First-principles data

Q: What does r²SCAN ΔSCF give for a Ga atom (with a share of the trapped electrons; neighbours O at 1.85, 1.92 and 1.93 Å; nearest metal Ga at 2.42 Å; 3.63 Å from the defect) at interstitial H (charge -1; as a hydroxyl; nearest metals Zn at 2.5 Å, Ga at 2.7 Å, In at 2.9 Å, Ga at 3.3 Å and Ga at 3.6 Å) in a-InGaZnO4 (low density, 5.24 g/cc) (remark: not checked against measurements; a learned potential made the glass; metals trap two of the electrons, and in HSE06 such forms are almost never as stable as charge +1; includes a lasting rearrangement of the glass; without the cell's charged background, about 0.2 eV higher per unit of positive charge)?
A: The ΔBE(Ga 2p) relative to the Ga mean in the defect-free film is -0.19 eV.